Calculated properties

Calculations on intermetallic Pd4Ag3Cu [#12] with r2SCAN yield a lattice constant a of 5.565 Å, a lattice constant b of 5.564 Å and a lattice constant c of 8.397 Å. Calculations on Nb substituting for Sc (next to 4 In and 8 Sc) in Sc6InGa [P4/mmm] (1 in 24) with r2SCAN yield a lattice constant a of 4.446 Å, a lattice constant c of 8.815 Å, a mean distance from the doped site to its 12 nearest neighbours of 3.110 Å and a change in volume per atom of -1.274 %. Calculations on Zr5Si2As [Fmmm] with r2SCAN yield a lattice constant a of 9.851 Å, a lattice constant b of 9.851 Å and a lattice constant c of 12.61 Å. With PBEsol, we obtain for Ta incorporated on the Ti sublattice (Ta_{Ti}) (15-fold site) in intermetallic Ti5Sn3 [#193] (site fraction 1/20) a lattice constant a of 7.978 Å, a lattice constant c of 5.364 Å, a mean distance from the doped site to its 15 nearest neighbours of 3.171 Å and a change in volume per atom of -0.166 %. Calculations on P incorporated on the O sublattice (P_{O}) (4-fold site) in strontium plutonium oxide (SrPuO4) [#166] (site fraction 1/16) with PBEsol yield a lattice constant a of 3.908 Å, a lattice constant c of 19.03 Å, a mean distance from the doped site to its nearest neighbour of 2.317 Å and a change in volume per atom of 5.552 %. With r2SCAN, we obtain for Cd incorporated on the Cu sublattice (Cd_{Cu}) (site 2 of 2) in rubidium copper titanium telluride (Rb2Cu2TiTe4) [#21] (site fraction 1/8) a lattice constant a of 6.154 Å, a lattice constant b of 14.85 Å, a lattice constant c of 6.234 Å, a mean distance from the doped site to its 4 nearest neighbours of 2.827 Å and a change in volume per atom of 2.151 %. Calculations on Al incorporated on the Ga sublattice (Al_{Ga}) in intermetallic CoGaSn [#216] (site fraction 1/8) with r2SCAN yield a lattice constant a of 5.876 Å, a mean distance from the doped site to its 4 nearest neighbours of 2.549 Å and a change in volume per atom of -0.038 %. Calculations on Ca incorporated on the Sr sublattice (Ca_{Sr}) in strontium gold zinc germanide (Sr2AuZn4Ge3) [#21] (site fraction 1/6) with r2SCAN yield a lattice constant a of 6.039 Å, a lattice constant b of 6.087 Å, a lattice constant c of 10.86 Å, a mean distance from the doped site to its 16 nearest neighbours of 3.350 Å and a change in volume per atom of -0.967 %. Calculations on α-Po with r2SCAN yield a lattice constant a of 3.336 Å, a density of 9.347 g/cm³, a mean distance to the nearest neighbour of 3.336 Å and a shortest distance between two atoms of 3.336 Å. In experiments on it, a = 3.35 Å (simple cubic, room-temperature form) and the density is 9.32 g/cm³ (α (cubic)). With r2SCAN+rVV10, we obtain for Y incorporated on the In sublattice (Y_{In}) in Bi2Te3-type In2Te3 (site fraction 1/14) a lattice constant a of 4.267 Å and a mean distance from the doped site to its 6 nearest neighbours of 3.111 Å. Calculations on strontium palladium fluoride (SrPdF6) [#148] with PBEsol yield a lattice constant a of 5.398 Å and a lattice constant c of 14.99 Å. With r2SCAN, we obtain for Al incorporated on the Zn sublattice (Al_{Zn}) (site 2 of 2) in cesium zinc sulfide (Cs2Zn3S4) [#72] (site fraction 1/12) a lattice constant a of 5.842 Å, a lattice constant b of 11.38 Å, a lattice constant c of 13.97 Å, a mean distance from the doped site to its 4 nearest neighbours of 2.278 Å and a change in volume per atom of 0.283 %. With r2SCAN, we obtain for lanthanum palladium gallium silicide (La2Pd4Ga3Si) [#21] a lattice constant a of 6.193 Å, a lattice constant b of 6.248 Å and a lattice constant c of 9.981 Å. Calculations on Sb incorporated on the Co sublattice (Sb_{Co}) in B20 CoSi [#198] (site fraction 1/16) with r2SCAN yield a lattice constant a of 4.455 Å, a mean distance from the doped site to its 13 nearest neighbours of 2.657 Å and a change in volume per atom of 5.016 %. Calculations on Mo3Ge2Si4 [#139] with r2SCAN yield a lattice constant a of 3.241 Å and a lattice constant c of 23.84 Å. With r2SCAN, we obtain for intermetallic Mg8AuAl2 [#71] a lattice constant a of 4.805 Å, a lattice constant b of 6.579 Å, a lattice constant c of 14.29 Å, a density of 3.274 g/cm³, a mean distance to the nearest neighbour of 2.822 Å and a shortest distance between two atoms of 2.678 Å. With r2SCAN, we obtain for intermetallic Ru6IrAg [#123] a lattice constant a of 3.817 Å and a lattice constant c of 7.684 Å. Calculations on barium lanthanum tantalum oxide (Ba2LaTaO6) [#148] with r2SCAN yield a lattice constant a of 6.157 Å and a lattice constant c of 14.80 Å. With r2SCAN, we obtain for Cl incorporated on the O sublattice (Cl_{O}) (site 2 of 4) in barium lead zirconium oxide (BaPbZr2O6) [#8] (site fraction 1/24) a lattice constant a of 5.946 Å, a lattice constant b of 5.916 Å, a lattice constant c of 8.679 Å, a mean distance from the doped site to its 3 nearest neighbours of 2.674 Å and a change in volume per atom of 3.240 %. Calculations on calcium scandium nickel oxide (CaSc4NiO8) [#160] with r2SCAN yield a lattice constant a of 6.335 Å and a lattice constant c of 15.11 Å. With r2SCAN, we obtain for Ge incorporated on the Sb sublattice (Ge_{Sb}) in SbTeSe [#12] (site fraction 1/12) a lattice constant a of 14.30 Å, a lattice constant b of 4.170 Å, a lattice constant c of 6.927 Å, a mean distance from the doped site to its 6 nearest neighbours of 2.900 Å and a change in volume per atom of -1.744 %. Calculations on a slab cut parallel to the (101) plane of EuAgSeF (thickness t ≈ 11 Å) with PBEsol yield a lattice constant a of 4.062 Å, a lattice constant b of 9.973 Å, a mean distance to the nearest neighbour of 2.545 Å and a height between the outermost atoms of 10.81 Å. With PBEsol, we obtain for beta-BeO a lattice constant a of 4.608 Å and a lattice constant c of 2.687 Å. As measured, it has a = 4.75, c = 2.74 Å (β). Calculations on Ga5Al3As6Sb2 [#6] with r2SCAN yield a lattice constant a of 8.201 Å, a lattice constant b of 4.097 Å and a lattice constant c of 12.25 Å.